First-principles data

Formula; System; Theory; Remark; ΔEB(Ta 4f7/2) relative to the substrate line [eV]
bare θ-TaN(0001), ending in Ta; "surface Ta atom (bonded to 3 N, and to 2 C and 2 O of the adsorbate; 0.1 Å above the adsorbate-free surface's top heavy atom) beside reacted Mo(CO)6 (split into C5MoO5 (on Ta) and CO (on Ta)), adsorption density 1.12 nm⁻²"; RPBE ΔSCF on r²SCAN+rVV10 geometries; "its lab check passed, but had no case like this; the surface is metastable, as it has a lower form; other products may be lower"; -0.20